First-principles data

vacant O site near the boundary between non-crystalline HfO2 and non-crystalline In3GaZn2O8, 2.9 Å into the amorphous In3GaZn2O8 from interface 1, total charge +1, reaction: H in the O vacancy → the vacancy + H on a nearby anion
functional: HISS
remark: one path at one site in one model; the products have a lower arrangement; not checked against measurements
reverse barrier: 0.90 eV
reaction energy (final less initial state): 0.50 eV

H-precovered 4H-SiC(0001) surface with bilayer steps, bare only where the reaction needs open sites, reaction CH3* + H* → CH4(g) (recombinative desorption) at two neighbouring atoms of a step's edge (C-CH3 and C-H), in-plane supercell area 2.62 nm²
functional: ωB97M-V//r2SCAN+rVV10
remark: r2SCAN+rVV10 missed its lab check on barriers; a higher saddle may lie on the way; a spin crossing wasn't calculated; its electronic state is in doubt; the saddle covers only part of the step
reverse barrier (from the adsorbed products): 0.78 eV

H-terminated Si(111) with one H per top-layer Si atom, etch step Cl(g) → Cl (on the site's own Si), with none of the surface's bonds parted (the first reaction of Cl• near the Si-Si back bond of (*Si)3SiCl), 1.15 nm² slab cell
functional: rev-vdW-DF2//r2SCAN+rVV10
remark: r2SCAN+rVV10 missed its lab check on barriers; a barrierless path may exist; another bond may react more easily; its electronic state is in doubt; semilocal DFT tends to lower or remove radicals' barriers; the etchant has already bound at the start; the saddle covers only part of the step; the saddle may be that of another motion
reverse barrier: 0.12 eV

a Si dangling bond (backed by three O) near the interface of SiO2 on Si0.5Ge0.5(001) strained to Si, 3.6 Å into the amorphous SiO2 from interface 2, total charge 0, reaction: Si• + H2O → Si-OH + H
functional: HSE06
remark: one path at one site in one model; an end point may not be fully relaxed; more than one step, with one saddle converged; the path dips below its end; not checked against measurements
reverse barrier: 0.81 eV

surface-chlorinated α-Al2O3(0001) with terminal Cl and bridging OH coverages of 5.1 and 5.1 nm⁻², respectively, etch step *AlCl + *OH + HF(g) + HF(g) → *AlCl-F + HF(g) + H2O(g) (HF turning OH into H2O, with a second HF as the proton's relay), A_cell = 1.37 nm²
functional: HSE06-D3(BJ)//r2SCAN+rVV10
remark: not checked against measurements; the product is barely a minimum
reverse barrier (from the adsorbed products): 0.03 eV

α-cristobalite SiO2(101) with 4.9 single silanols per nm², etch step (*CH2)(*O)2SiF + CH3F(g) → (*O)2SiF2 + *CH2(CH3) (CH3F breaking the Si-C back bond; CH2 in place of one of the site's O neighbours), 1.63 nm² cell
functional: RPBE//r2SCAN+rVV10
remark: r2SCAN+rVV10 missed its lab check on barriers; the product probably lies well above its usual form
reverse barrier: 3.41 eV

N vacancy near the interface of Si3N4 on the polar faces of Al0.25Ga0.75N, 1.4 Å into the Al0.25Ga0.75N from interface 1, the metal face, (0001), of Al0.25Ga0.75N against Si3N4, total charge +1, reaction: the N vacancy + H2 → 2 H on its cations
functional: r2SCAN
remark: one path at one site in one model; a doubtful saddle; no saddle lies above both ends; not checked against measurements
reverse barrier: 1.93 eV

trivalent silicon defect bonded to three carbon atoms near the interface of SiO2 on the polar faces of 4H-SiC, 0.8 Å into the 4H-SiC from interface 1, the Si face, (0001), of 4H-SiC against SiO2, total charge +1, reaction: Si-H → bare Si + H in a nearby bond
functional: HISS
remark: one path at one site in one model; a route with other bond changes is lower; an end point may not be fully relaxed; the same calculation in HSE06 missed its lab check
reverse barrier: 0.03 eV

vacant O site near the boundary between non-crystalline HfO2 and non-crystalline InGa3Zn2O8, 5.5 Å into the amorphous HfO2 from interface 2, total charge 0, reaction: the O vacancy + H2 → 2 H on its cations
functional: r2SCAN
remark: one path at one site in one model; the H2 is bound to the site; may include a change elsewhere in the stack; more than one step, with one saddle converged; a lower spin state wasn't relaxed; not checked against measurements
reverse barrier: 2.35 eV

normal Si-O bond near the interface of a-La2O3 on a-SiO2, 2.7 Å into the amorphous SiO2 from interface 1, total charge 0, reaction: Si-O + a free H atom → Si• + H-O
functional: HSE06
remark: one path at one site in one model; an end point may not be fully relaxed; may include a change elsewhere in the stack; more than one step, with one saddle converged; the path dips below its end; not checked against measurements
reverse barrier: 0.35 eV

threefold-coordinated Si with a dangling bond and three Si neighbours near the interface of SiO2 with Si0.75Ge0.25(001) pseudomorphically strained to Si, 0.8 Å into the Si0.75Ge0.25 from interface 2, total charge +1, reaction: Si-H + H in a bond of the channel → bare Si + H2
functional: HISS
remark: one path at one site in one model; the H2 is bound to the site; the same calculation in HSE06 missed its lab check
reverse barrier: 0.44 eV

vacant O site near the boundary between non-crystalline HfO2 and non-crystalline Al2O3, 0.9 Å into the amorphous Al2O3 from interface 1, total charge +1, reaction: H in the O vacancy → the vacancy + H on a nearby anion
functional: HISS
remark: one path at one site in one model; the products have a lower arrangement; not checked against measurements
reverse barrier: 0.21 eV
reaction energy (final less initial state): 3.14 eV

bare wurtzite ZnO(10-10), ligand transfer O* + CCl4 → O-CCl3* + Cl*, which hands Cl to a top Zn atom (originally bonded to 3 O), 1.34 nm² cell
functional: HSE06-D3(BJ)//r2SCAN+rVV10
remark: not checked against measurements; other bonds change too
reverse barrier: 3.72 eV

H/Ge(100)-(2×1) with H-Ge-Ge-H dimers, etch step (*Ge)GeF3 + H2O(g) → *GeH + GeF3(OH)(g) (H2O breaking the last Ge-Ge back bond; once the site has reacted with 2 HF), A_cell = 1.28 nm²
functional: HSE06-D3(BJ)//r2SCAN+rVV10
remark: r2SCAN+rVV10 missed its lab check on barriers; may include the relief of strain in an etched pit
reverse barrier (from the adsorbed products): 1.84 eV

clean m-HfO2(-111), etch step PF3(g) → F (on 1 Hf) + PF2 (on 2 Hf and 1 O) (PF3 breaking its P-F bond), 1.31 nm² slab cell
functional: HSE06-D3(BJ)//r2SCAN+rVV10
remark: not checked against measurements; the path starts from an adduct; the saddle covers only a later part of the step; the saddle covers only part of the step
reverse barrier: 0.08 eV

otherwise H-covered Si(001)-2×1, reaction PH2* + H* → PH* + H2(g) (elimination from an adsorbed fragment; the group's H leaves with the other site's H) at the two atoms of one dimer (Ge-PH2 and Ge-H), 2.36 nm² cell
functional: r2SCAN+rVV10
remark: not checked against measurements; a spin crossing wasn't calculated; the path's product lies well above the lowest
reverse barrier (from the adsorbed products): 0.06 eV

vacant O site near the boundary between non-crystalline HfO2 and non-crystalline InGaZn4O7, 5.5 Å into the amorphous HfO2 from interface 2, total charge +2, reaction: H in the O vacancy + H on a nearby anion → the vacancy + H2
functional: r2SCAN
remark: one path at one site in one model; the H2 is bound to the site; more than one step, with one saddle converged; not checked against measurements
reverse barrier: 0.37 eV

a Si dangling bond (backed by two N and one O) near the interface of Si4O5N2 on Si(001), 1.9 Å into the amorphous Si4O5N2 from interface 1, total charge 0, reaction: Si• + H2O → Si-OH + H
functional: HSE06
remark: one path at one site in one model; an end point may not be fully relaxed; more than one step, with one saddle converged; not checked against measurements
reverse barrier: 0.70 eV

fluorinated (010)-oriented beta-phase Ga2O3, fluorine areal density 11.6×10¹⁴ cm⁻², ligand transfer F* + HI → I* + HF, which hands I to a top Ga atom (originally bonded to 3 F and 2 O), 1.37 nm² slab cell
functional: HSE06-D3(BJ)//r2SCAN+rVV10
remark: r2SCAN+rVV10 missed its lab check on barriers; a higher saddle may lie on the way; the saddle covers only a later part of the step; the saddle covers only part of the step; the saddle may be that of another motion; the surface is metastable, as it has a lower form
reverse barrier (from the adsorbed products): 0.48 eV

clean GaN(0001) 2x2, Ga adatom model, reaction SiH4(g) → SiH3* + H* (dissociative adsorption; SiH3 goes to the Ga adatom and H to the Ga rest atom) at an adatom and the nearest rest atom (bare Ga and bare Ga), in-plane supercell area 1.05 nm²
functional: ωB97M-V//r2SCAN+rVV10
remark: r2SCAN+rVV10 missed its lab check on barriers; other bonds change too; the product isn't quite the equation's
reverse barrier: 1.34 eV

a Si dangling bond (backed by two Si and one O) near the interface of SiO2 on Si(001), 1.2 Å into the Si from interface 1, total charge 0, reaction: Si• + H2S → Si-SH + H
functional: RPBE
remark: one path at one site in one model; the bonds that change differ from those named; the released atom ends up bonded, not free; not checked against measurements
reverse barrier: 0.69 eV

vacant O site near the boundary between non-crystalline HfO2 and non-crystalline InGaZnO4, 6.7 Å into the amorphous InGaZnO4 from interface 2, total charge +2, reaction: H in the O vacancy + H on a nearby anion → the vacancy + H2
functional: HSE06
remark: one path at one site in one model; not checked against measurements
reverse barrier: 0.02 eV

α-AlF3(01-12) with one extra AlF3 formula unit, ligand transfer F* + SiCl4 → Cl* + SiFCl3, which hands Cl to the added Al atom (originally bonded to 5 F; already with 2 Cl in place of as many F), 1.92 nm² slab cell
functional: ωB97M-V//r2SCAN+rVV10
remark: r2SCAN+rVV10 missed its lab check on barriers; a higher saddle may lie on the way; other bonds change too; the barrier may be largely the molecule's release from another site
reverse barrier (from the adsorbed products): 0.83 eV

near-interface Si dangling bond with three Si back-bonds at Al2O3/Si(001), 0.9 Å into the Si from interface 1, the upper (001) face of Si against Al2O3, total charge 0, reaction: Si• + H2O → Si-OH + H
functional: RPBE
remark: one path at one site in one model; the bonds that change differ from those named; the released atom ends up bonded, not free; not checked against measurements
reverse barrier: 1.59 eV